DFT results

Crystal  Symmetry  Case  Functional  Electron affinity [eV]
diamond-cubic Ge  Fd-3m  (111) surface, 9.8 Å film, hydrogen-capped  PBE+D3(BJ)  4.01